DFT results

| Crystal | Symmetry | Theory | Remark | Highest zone-center phonon frequency [cm⁻¹] |
|---|---|---|---|---|
| SnHgAgCuSe$_2$Te$_2$ | C2, #5 | PET-OMat-S (machine-learned potential) | without LO-TO splitting | 191 |
| BaAgAuF6 | C2 | hybrid DFT (HSE06) | without LO-TO splitting | 628 |
| Ga$_4$NP$_3$ | Pmm2, #25 | PET-MAD-S 1.6 (machine-learned potential) | without LO-TO splitting | 544 |
| Mg$_2$SrF$_6$ | P$\bar{3}$1m, #162 | DFT (PBEsol) | without LO-TO splitting | 464 |